compound; case; theory; remark; result
AlP:Si (F-43m, [Si] = 1.5×10²¹ cm⁻³, 6.25% of the P sublattice); periodic neutral impurities, r2SCAN lattice of the undoped host, spin-orbit coupling neglected; TASK on r2SCAN geometries; "not checked against measurements; its carriers are neither clearly free nor bound; the valence band edge is ill-defined"; "doping-induced shift of the lowest VBM-derived level -0.403 eV; spectral weight carried by the lowest component of the split valence band maximum 32 %; doping-induced shift of the second-lowest sublevel of the split valence band edge 0.451 eV; spectral weight of the second-lowest sublevel of the split valence band edge 66 %"
amorphous oxide with a metal composition of In:Ga:Zn = 2:1:2; "O atom (bonded to 1 Ga and 2 Zn; 3.48 Å from the defect) at an O vacancy with one H 3.5 Å away (charge -1; as H on metal; the missing O was bonded to 1 In, 1 Ga and 1 Zn; the metals nearest to the vacant site are Zn at 1.7 Å, In at 1.9 Å, In at 2.4 Å, Zn at 3.3 Å and In at 3.4 Å)"; r²SCAN; "not checked against measurements; a learned potential made the glass; it may ionize in a larger cell; metals trap two of the electrons, and in HSE06 such forms are almost never as stable as charge +1; without the cell's charged background, about 0.2 eV higher per unit of positive charge; with the core hole its sign may differ"; "initial-state ΔBE(O 1s) vs. the O mean in the defect-free film -0.17 eV; initial-state ΔBE(O 1s) vs. the same atom without the defect -0.07 eV"